First-principles data

triclinic Li2Co2(PO4)(P2O7) (P1) was studied in r2SCAN+U, where its calculated density equals 3.16 g/cm³ and its energy relative to competing phases equals 42 meV per atom.
hexagonal Ca5Pd9Tl2B2 (P-6m2) was studied in DFT (r2SCAN), where its ΔH_f equals -0.61 eV/atom.
Within r2SCAN+rVV10, monoclinic K2W3Mo3Te6 (Pm) (nonmagnetic calculation) is found to have a calculated density of 5.07 g/cm³ and an atomisation energy per atom of 4.67 eV/atom.
tetragonal Sr5Tl3 (I4/mcm) was studied in DFT (r2SCAN), where its cell volume per atom equals 39.3 Å³ per atom.